1. B4PBiSb2 (Pmm2): HSE06 hybrid DFT (remark: doubtful: it includes the strain energy of another functional's geometry) energy of formation 0.4 eV per atom
2. C6H4F4Br2As2 (P-1): PET-MAD-S 1.6+D3(BJ) (machine-learned potential) energy of formation -0.4 eV per atom
3. Ta3TiC4 (Pm-3m): RPA@r²SCAN energy of formation -0.8 eV per atom
4. Mg2MnSe3 (Imm2): PET-OMat-S (machine-learned potential) energy of formation -1.0 eV per atom
5. BaCaRuInO6 (F-43m): HSE06 hybrid DFT (remark: not the ground state) energy of formation -1.9 eV per atom
6. Hf2Zr2CN3 (R-3m): DFT (PBEsol) energy of formation -1.7 eV per atom
7. TaMn2Ga (Fm-3m): MACE-MPA-0 (machine-learned potential) energy of formation -0.2 eV per atom
8. PuIn2 (P6/mmm): SevenNet-l3i5 (machine-learned potential) (remark: not the ground state) energy of formation -0.2 eV per atom
9. TiFeRhGe (F-43m): DFT (PBEsol) energy of formation -0.6 eV per atom
10. Mg7In (P-6m2): DFT-LDA energy of formation 0.0 eV per atom
11. W2SSe3 (P3m1): r²SCAN+rVV10 energy of formation -0.7 eV per atom
12. Y2CN2O2 (P63/mmc): MS2 energy of formation -2.3 eV per atom